{"formula": "CoSi2(111) without adsorbates, its outer trilayer consisting of one Co plane between two Si planes", "case": "surface Co atom (bonded to 7 Si, and to Cl of the adsorbate; 0.5 Å below the adsorbate-free surface's top heavy atom) beside reacted ZrCl4 (split into Cl3Zr (on Co and Si) and Cl (on Co and Si)), coverage 0.91 per nm²", "xc": "r2SCAN ΔSCF on r2SCAN+rVV10 geometries", "remark": "its lab check passed, but had no case like this; its calibration, in a metal, may not carry over; other products may be lower", "binding energy of the Co 2p3/2 photoemission line (zero at the Fermi level, calibrated using one measured line) [eV]": 778.27}